second activated complex formed as HBr splits the aluminum–antimony bond of Al(OH)₂(H₂O)-SbH₂ (a cluster mimicking AlSb) in aqueous solution, 3 further explicit waters, etchant at 1 mol/L, its parts already together, a path on which the metal first binds the new group; at this point: Al-Sb breaks by ωB97M-V/SMD//B3LYP-D4 -> Al-Sb WBO (bond to leaving group) 0.23, IAO atomic charge at the Al centre 1.29 e, leaving Sb atom charge (IAO) -0.49 e
first transition state (TS1) along the pathway by which HF breaks the Al–Sb bond of Al(OH)₂(H₂O)-SbH₂ (a cluster representing AlSb) in water, 3 further explicit waters, etchant at 1 mol/L, a path on which the metal first binds the new group; at this point: Al-F forms and H transfer by ωB97M-V/SMD//B3LYP-D4 -> Al-Sb WBO (bond to leaving group) 0.82, IAO atomic charge at the Al centre 1.24 e, leaving Sb atom charge (IAO) -0.13 e, bond order (Wiberg) of the nascent Al–F bond 0.15